Calculated properties

We ran DFT-r2SCAN on Co 2p in Y5Co5Ga (space group Cmcm) (reference: CoTe2, in space group 164) and found that its BE relative to E_F is 778.20 eV, its binding energy shift ΔE_B is 0.14 eV, its initial-state shift is 0.50 eV and its relaxation contribution to the binding energy shift is -0.36 eV.

We ran DFT-r2SCAN on Ti 2p in Ti6Ir7Ga16 (space group Fm-3m) (reference: titanium, in space group 194) and found that its BE relative to E_F is 453.99 eV, its binding energy shift ΔE_B is 0.19 eV, its initial-state shift is 0.30 eV and its relaxation contribution to the binding energy shift is -0.11 eV.

We ran DFT-HSE06 on Zn 2p3/2 in ScPtZn (space group Cmcm) and found that its BE relative to E_F is 1018.61 eV.

When C 1s in H-phase Ti2AlC is calculated with DFT-HSE06, the BE relative to E_F is 281.43 eV.

We ran DFT-r2SCAN on V 2p in BaV6O11 (space group Cmcm) (reference: vanadium, in space group 229) and found that its BE relative to E_F is 512.56 eV, its binding energy shift ΔE_B is 0.46 eV, its initial-state shift is 1.09 eV and its relaxation contribution to the binding energy shift is -0.63 eV.

When Al 2p in Pd3Zn2Al (space group P-3m1) (reference: aluminium, in space group 225) is calculated with DFT-r2SCAN, the BE relative to E_F is 72.87 eV, the binding energy shift ΔE_B is 0.17 eV, the initial-state shift is -0.08 eV and the relaxation contribution to the binding energy shift is 0.25 eV.

We ran DFT-r2SCAN on Ni 2p in CaFeNiAs2 (space group I-4m2) (reference: NiAl, in space group 221) and found that its BE relative to E_F is 852.41 eV, its binding energy shift ΔE_B is -0.39 eV, its initial-state shift is -0.25 eV and its relaxation contribution to the binding energy shift is -0.15 eV.

We ran DFT-r2SCAN on Ti 2p in ordered Zr0.25Ti0.75N (space group Pm-3m) (reference: titanium, in space group 194) and found that its BE relative to E_F is 454.75 eV, its binding energy shift ΔE_B is 0.95 eV, its initial-state shift is 1.22 eV and its relaxation contribution to the binding energy shift is -0.27 eV.

We ran DFT-r2SCAN on C 1s in Sm5Si3C (space group P6_3/mcm) (reference: graphite, in space group 194) and found that its BE relative to E_F is 280.69 eV, its binding energy shift ΔE_B is -3.71 eV, its initial-state shift is -1.94 eV and its relaxation contribution to the binding energy shift is -1.77 eV.

When Zn 2p in TiNiIrZn (space group I-4m2) (reference: zinc, in space group 194) is calculated with DFT-r2SCAN, the BE relative to E_F is 1021.14 eV, the binding energy shift ΔE_B is -0.66 eV, the initial-state shift is -0.58 eV and the relaxation contribution to the binding energy shift is -0.08 eV.

When Hg 4f in HgTe (space group F-43m) (reference: mercury, in space group 166) is calculated with DFT-r2SCAN, the BE relative to E_F is 99.85 eV, the binding energy shift ΔE_B is -0.05 eV, the initial-state shift is -0.26 eV and the relaxation contribution to the binding energy shift is 0.22 eV.

We ran DFT-r2SCAN on B 1s in WC-type RuB (reference: ZrB2, in space group 191) and found that its BE relative to E_F is 187.78 eV, its binding energy shift ΔE_B is -0.12 eV, its initial-state shift is 0.21 eV and its relaxation contribution to the binding energy shift is -0.33 eV.

When Si 2p in Co7NiSi16 (space group Fm-3m) (reference: silicon, in space group 227) is calculated with DFT-r2SCAN, the BE relative to E_F is 99.24 eV, the binding energy shift ΔE_B is 0.45 eV, the initial-state shift is 0.69 eV and the relaxation contribution to the binding energy shift is -0.24 eV.

When Ag 3d5/2 in ScAgAl (space group P-6m2) is calculated with DFT-HSE06, the BE relative to E_F is 366.76 eV.

When In 3d in Ba5In4Bi5 (space group P4nc) (reference: indium, in space group 139) is calculated with DFT-r2SCAN, the BE relative to E_F is 443.66 eV, the binding energy shift ΔE_B is -0.24 eV, the initial-state shift is -0.28 eV and the relaxation contribution to the binding energy shift is 0.04 eV.

We ran DFT-r2SCAN on Si 2p in Cr5Si3 (space group I4/mcm) (reference: silicon, in space group 227) and found that its BE relative to E_F is 98.80 eV, its binding energy shift ΔE_B is 0.01 eV, its initial-state shift is 0.22 eV and its relaxation contribution to the binding energy shift is -0.21 eV.

We ran DFT-HSE06 on S 2p3/2 in Zr2AsPS2 (space group Imm2) and found that its BE relative to E_F is 160.87 eV.

When Ni 2p in Cr3Si-type V3Ni (reference: NiAl, in space group 221) is calculated with DFT-r2SCAN, the BE relative to E_F is 853.08 eV, the binding energy shift ΔE_B is 0.28 eV, the initial-state shift is 0.64 eV and the relaxation contribution to the binding energy shift is -0.36 eV.

When Fe 2p in Fe5Si3 (space group P6_3/mcm) (reference: LaFePO, in space group 129) is calculated with DFT-r2SCAN, the BE relative to E_F is 707.12 eV, the binding energy shift ΔE_B is 0.32 eV, the initial-state shift is 0.26 eV and the relaxation contribution to the binding energy shift is 0.06 eV.

When Rh 3d5/2 in YRh2Ge2 (space group I4/mmm) is calculated with DFT-HSE06, the BE relative to E_F is 305.60 eV.

When the B 1s core level of FeB4 (space group Pnnm) (reference: ZrB2, in space group 191) is calculated with DFT-r2SCAN, the BE relative to E_F is 188.35 eV, the binding energy shift ΔE_B is 0.45 eV, the initial-state shift is 0.68 eV and the relaxation contribution to the binding energy shift is -0.23 eV.

When Ge 3d in NiGe2 (space group Cmce) (reference: germanium, in space group 227) is calculated with DFT-r2SCAN, the BE relative to E_F is 29.27 eV, the binding energy shift ΔE_B is -0.09 eV, the initial-state shift is 0.31 eV and the relaxation contribution to the binding energy shift is -0.40 eV.

When the Pt 4f core level of L12 Pt3Ga (space group Pm-3m) (reference: platinum, in space group 225) is calculated with DFT-r2SCAN, the BE relative to E_F is 71.39 eV, the binding energy shift ΔE_B is 0.32 eV, the initial-state shift is -0.08 eV and the relaxation contribution to the binding energy shift is 0.39 eV.

When N 1s in ordered Zr0.125Ti0.875N (space group Fm-3m) (reference: TiN, in space group 225) is calculated with DFT-r2SCAN, the BE relative to E_F is 397.18 eV, the binding energy shift ΔE_B is 0.01 eV, the initial-state shift is -0.01 eV and the relaxation contribution to the binding energy shift is 0.02 eV.

We ran DFT-HSE06 on Nb 3d5/2 in Ti3NbN4 (space group Pm-3m) and found that its BE relative to E_F is 203.18 eV.

We ran DFT-r2SCAN on Te 3d in 1T-SiTe2 (reference: NiTe2, in space group 164) and found that its BE relative to E_F is 572.03 eV, its binding energy shift ΔE_B is -0.59 eV, its initial-state shift is -0.79 eV and its relaxation contribution to the binding energy shift is 0.20 eV.

When Al 2p in ScHfCo2Al4 (space group Amm2) (reference: aluminium, in space group 225) is calculated with DFT-r2SCAN, the BE relative to E_F is 71.50 eV, the binding energy shift ΔE_B is -1.20 eV, the initial-state shift is -1.42 eV and the relaxation contribution to the binding energy shift is 0.22 eV.

When the Ru 3d core level of Sc10RuAg3 (space group P63/mmc) (reference: ruthenium, in space group 194) is calculated with DFT-r2SCAN, the BE relative to E_F is 279.17 eV, the binding energy shift ΔE_B is -0.83 eV, the initial-state shift is -1.13 eV and the relaxation contribution to the binding energy shift is 0.30 eV.

We ran DFT-r2SCAN on In 3d in RhIn3 (space group P4_2/mnm) (reference: indium, in space group 139) and found that its BE relative to E_F is 444.19 eV, its binding energy shift ΔE_B is 0.29 eV, its initial-state shift is 0.19 eV and its relaxation contribution to the binding energy shift is 0.11 eV.

When N 1s in Zr3Zn3N (space group Fd-3m) is calculated with DFT-HSE06, the BE relative to E_F is 396.61 eV.

When Pt 4f in Y2Pt2Sn (space group C2/c) (reference: platinum, in space group 225) is calculated with DFT-r2SCAN, the BE relative to E_F is 71.99 eV, the binding energy shift ΔE_B is 0.92 eV, the initial-state shift is 0.24 eV and the relaxation contribution to the binding energy shift is 0.67 eV.

When the Pt 4f core level of NiPt3Si4 (space group P21/m) (reference: platinum, in space group 225) is calculated with DFT-r2SCAN, the BE relative to E_F is 73.12 eV, the binding energy shift ΔE_B is 2.05 eV, the initial-state shift is 1.32 eV and the relaxation contribution to the binding energy shift is 0.73 eV.